DFT-LDA predicts that Ca5MgTe6 (P31m) (remark: doubtful: it includes the strain energy of another functional's geometry) has a formation enthalpy of -1.38 eV/atom.

r2SCAN+SOC predicts that IrTiCu6 (P4/mmm, no. 123) has a formation enthalpy of 0.08 eV/atom.

rVV10 predicts that AsSeCl (P3m1) (+3% biaxial strain in the (0001) plane) has a cell volume per atom of 25.5 Å³/atom.

DFT-LDA gives Ga2Al2N3P (P3m1, no. 156) (ε_biax = -0.8% in the (0001) plane) an average DOS within approximately ±0.2 eV of the Fermi level of 0.080 states/eV per atom, a strain energy of 1.619 meV/atom and a ⟨σ_∥⟩ (tension positive) of -2.525 GPa.

HSE06 hybrid DFT predicts that InGa5PAs5 (P3m1) has a computed E_g of 0.91 eV.

r2SCAN meta-GGA gives Ba2ZrSnO6 (Fm-3m, no. 225) (under 4 GPa pressure) an a-axis length of 8.273 Å, a density of 6.812 g/cm3, an avg. NN distance r_NN of 2.233 Å, a shortest O–neighbor distance in the first coordination shell of 2.057 Å, a maximum distance from O to its first-shell neighbors of 2.080 Å and a (V − V_0)/V_0 of -2.304 %.

HSE03 gives L12 Fe3Ga (Pm-3m) (+2% biaxial strain in the (001) plane, other dimensions held) a computed E_g of 0.00 eV.

rSCAN predicts that LaAgZn2 (Fm-3m, no. 225) has a cell volume per atom of 20.7 Å³/atom.